Calculated properties

TaNb3P4 in C2/m was studied in MACE-MPA-0 (machine-learned potential), where its lowest optical phonon at the zone centre (negative if imaginary) equals -116.0 cm⁻¹.
2H-WSe2 in P63/mmc (at 2 GPa) was studied in GFN1-xTB (tight binding), where its lowest optical phonon at the zone centre (negative if imaginary) equals 28.76 cm⁻¹.
Within PET-OMAD-S (machine-learned potential), Y2Sc4InN7 in #8 is found to have a lowest optical phonon at the zone centre (negative if imaginary) of 114.8 cm⁻¹.
Within DFT-LDA, wurtzite boron monophosphide (+1% biaxial strain in (0001), no Poisson relaxation) is found to have a lowest optical phonon at the zone centre (negative if imaginary) of 216.9 cm⁻¹.